First-principles data

According to DD-r2SCAN + one-dimensional multiphonon theory with HSE06 coupling, a palladium-on-hafnium substitution (Pd_Hf) in monoclinic HfO2 (total magnetic moment 0 μB for q = 0 and 1 μB for q = -1) (remark: the host also self-traps holes; other routes probably dominate; depends on where the coupling is taken; such values missed their lab check badly, and real capture can be far faster) has a direct NMP hole capture cross section, 300 K, charge state -1 of 3.1e-21 cm². According to r2SCAN+rVV10, the etch step (*Ge)(*GeH)(*Si)Si(OH) + HBr(g) → (*Ge)(*GeH)(*Si)SiBr + H2O(g) (HBr replacing OH) on (OH + H)/Si0.5Ge0.5(100) (one Si–OH and one Ge–H per dimer, alternate sides of the row) (scission of the 1.66 Å bond at the Si center initially coordinated by one O (1.66 Å), one Si (2.36 Å) and two Ge (2.40, 2.47 Å), 1.22 nm² cell) (remark: its k-points omit Γ, so the gap may be too wide; one random arrangement of the alloy) has a vacuum-aligned lowest unoccupied level of the product slab, free of gaseous products of -3.43 eV.